Computed values

BiGeAsO₆ (No. 146) | HSE06 | calculated band gap: 4.3 eV
strontium hydride chloride (No. 129) | optB86b-vdW | calculated band gap: 4.0 eV
potassium peroxodisulfate (No. 2) | HSE06 | calculated band gap: 6.8 eV
antimonous chloride (No. 194) | HSE06+D3 | calculated band gap: 3.4 eV
Mg4ZnTe5 (I-4) | HSE06 | calculated band gap: 3.1 eV
Li2GaAlO4 (P21) | HSE06 | calculated band gap: 6.0 eV
zinc tungsten oxide (No. 13) | DD-r2SCANH with spin-orbit coupling | calculated band gap: 5.0 eV
LiCa₃NbN₄ (No. 88) | HSE06 | calculated band gap: 2.9 eV